Calculated properties

BaMg₂Sc₂N₄ (space group C2/m); DFT (r2SCAN); formation energy: -1.39 eV/atom
Ag₂ZnRuO₄ (space group Pmma); DFT (r2SCAN); formation energy: -0.91 eV/atom
VRhGa2 (space group P-3m1); DFT (r2SCAN); formation energy: -0.45 eV/atom
VSCl (space group Cc); r2SCAN+rVV10; formation energy: -1.45 eV/atom